Task: estimate the hybrid DFT (HSE06) result for InAlB$_2$N$_4$ in #6 (uniaxial [001] strain of -2.25%, laterally clamped).
Answer: calculated smallest direct gap 3.737 eV

Q: What does HSE03 give for Sn$_5$S$_2$Se$_2$Te in #160 (+2.4% (10-10) biaxial strain) (remark: doubtful: the gap is so narrow that the bands may be crossed or inverted)?
A: The calculated smallest direct gap is 0.228 eV.

Task: estimate the evGW0@r2SCAN result for tetragonal SiS2 in I-42d (-0.8% biaxial strain in the (001) plane).
Answer: calculated smallest direct gap 4.866 eV

Task: estimate the TPSSh result for InGaSTe$_2$ in #9 (-1% (001) biaxial strain).
Answer: calculated smallest direct gap 1.983 eV